Computed values

Calculations on Rb2NaAuF6 in No. 87 with r²SCAN yield a formation energy of -2.32 eV/atom.

With r²SCAN, we obtain for Mg15In4Sn in No. 123 a formation energy of -0.12 eV/atom.

Calculations on Sr2NiAgSn4 in No. 38 with r²SCAN yield a formation energy of -0.49 eV/atom.

Calculations on Rb2CaInBr5 in No. 36 with r²SCAN+rVV10 yield a formation energy of -1.78 eV/atom.

With r²SCAN+U+rVV10, we obtain for K3AgMnCl6 in No. 167 a formation energy of -1.80 eV/atom.

With r²SCAN, we obtain for NaGaTeO5 in No. 15 a formation energy of -1.64 eV/atom.

With r²SCAN+U, we obtain for SrCr3(P2O7)2 in No. 14 a formation energy of -2.52 eV/atom.

Calculations on Ac3MnRe2N8 in P-3m1 with r²SCAN yield a formation energy of -0.98 eV/atom.

With r²SCAN+rVV10, we obtain for PaHTeI in No. 160 a formation energy of -0.96 eV/atom.

With r²SCAN, we obtain for Sc4Ti2Si3N3 in No. 15 a formation energy of -1.37 eV/atom.

Calculations on Na2ZnRhF7 in No. 74 with r²SCAN yield a formation energy of -2.49 eV/atom.

With r²SCAN, we obtain for TlF3 in Im-3 a formation energy of -1.96 eV/atom. Experimentally, TlF3 (Pnma) has a formation enthalpy of -573.2 kJ/mol (298 K).

Calculations on HfZrB4 in Immm with r²SCAN yield a formation energy of -1.06 eV/atom.

Calculations on MnSn5Br12 in C2/m with r²SCAN+U+rVV10 yield a formation energy of -0.85 eV/atom.

With r²SCAN, we obtain for CsHf2(AsO4)3 in No. 167 a formation energy of -2.32 eV/atom.

Calculations on RbHoSiSe4 in No. 11 with r²SCAN+rVV10 yield a formation energy of -1.43 eV/atom.

With r²SCAN+rVV10, we obtain for K2GaNpCl6 in No. 146 a formation energy of -2.03 eV/atom.

Calculations on Rh5Zn4Sn in No. 123 with r²SCAN yield a formation energy of -0.45 eV/atom.

With r²SCAN+U, we obtain for vanadium(III) metaphosphate (VP3O9) in No. 9 a formation energy of -2.46 eV/atom.

With r²SCAN+rVV10, we obtain for C9H6Cl4N4O2 in No. 2 a formation energy of -0.27 eV/atom.

With r²SCAN, we obtain for Y3InO6 in No. 148 a formation energy of -3.36 eV/atom.

With r²SCAN, we obtain for Sr2Au4GaGe3 in P-4m2 a formation energy of -0.55 eV/atom.

Calculations on Sc6Pd5Bi in No. 71 with r²SCAN yield a formation energy of -0.82 eV/atom.

With r²SCAN, we obtain for K2UTiN4 in No. 10 a formation energy of -1.13 eV/atom.

Calculations on CsRb2ThI8 in P2/m with r²SCAN+rVV10 yield a formation energy of -1.48 eV/atom.

With r²SCAN, we obtain for RbTaMoO6 in No. 74 a formation energy of -2.56 eV/atom.

With r²SCAN, we obtain for K2In2GeO6 in No. 12 a formation energy of -1.83 eV/atom.

With r²SCAN, we obtain for Ca2Ir4GaP3 in No. 115 a formation energy of -0.88 eV/atom.

With r²SCAN, we obtain for Mg2Zn in No. 189 a formation energy of -0.07 eV/atom.

With r²SCAN+rVV10, we obtain for LiAg5Br2Cl4 in No. 38 a formation energy of -0.78 eV/atom.

Calculations on Na2BiMoF8 in P2/m with r²SCAN+U yield a formation energy of -2.78 eV/atom.

With r²SCAN, we obtain for U2PtSi3 in Pmm2 a formation energy of -0.71 eV/atom.